Simulation summary

When subsurface interstitial O under the TiN(100) surface (the most weakly bound atom of an adsorbed layer of 5.6 O atoms/nm² (4 per cell), with the others left on the surface, most stable site up to 2.15 Å deep) is calculated with rev-vdW-DF2 (remark: a host atom moved far off its site), the maximum host-atom displacement induced by all O atoms in the cell is 1.36 Å and the substrate distortion energy E_dist per cell from all oxygen atoms combined is 7.94 eV.
When Cl at a subsurface interstitial site of W(100) (Cl: 1.2 at./nm², strongest-binding site 2.15–4.3 Å deep) is calculated with rev-vdW-DF2, the maximal displacement magnitude among host atoms is 0.90 Å and the host-lattice distortion energy E_dist is 5.39 eV.
When N at a subsurface interstitial site of Rh(100) (nitrogen overlayer of 10.4 atoms/nm² (6 per cell), most loosely bound atom at its most stable interstitial site 2.15–4.3 Å deep, others left adsorbed) is calculated with rev-vdW-DF2, the maximum host-atom displacement induced by all N atoms in the cell is 1.16 Å and the substrate distortion energy E_dist per cell from all nitrogen atoms combined is 4.65 eV.
We ran rev-vdW-DF2 on the transition state for N penetration into the Pt(111) surface (N overlayer of 10.6 nm⁻² (5/cell), least-bound adatom between its lowest-energy sites at depth ≤ 2.15 Å and at 2.15–4.3 Å, the rest remaining on the surface) and found that its maximum host-atom displacement induced by all N atoms in the cell is 1.11 Å and its substrate distortion energy E_dist per cell from all nitrogen atoms combined is 2.80 eV.